rhombohedral ordered Cd₀.₆Hg₀.₄Se₀.₂Te₀.₈(112̄0) surface in R3m, no. 160, 6.8 Å slab
functional: BEEF-vdW
ionization potential: 5.39 eV

hexagonal RbScTe₂(112̄0) surface in P6₃/mmc, no. 194, 10.6 Å slab
functional: r²SCAN+D3(BJ)
ionization potential: 4.28 eV

tetragonal BaGaAlTe₄(100) surface in P4/nbm, no. 125, 8.4 Å slab
functional: LDA
ionization potential: 5.54 eV

orthorhombic KTlSe₃(110) surface in Cmc2₁, no. 36, 12.0 Å slab
functional: TASK
ionization potential: 4.66 eV

trigonal CsMnVCl₆(112̄0) surface in P312, no. 149, 6.3 Å slab
functional: GGA-PBEsol
ionization potential: 5.38 eV

monoclinic Nb₂Te₃(010) surface in P2₁/m, no. 11, 3.6 Å slab
functional: optPBE-vdW
ionization potential: 4.71 eV

RbKCd2As2 in P-3m1, (11-20) surface, 11.3 Å film
functional: r²SCAN
ionization potential: 3.98 eV

monoclinic Rb₂ZrCl₂I₄(001) surface in C2/m, no. 12, 12.8 Å slab
functional: GGA-PBEsol
ionization potential: 5.60 eV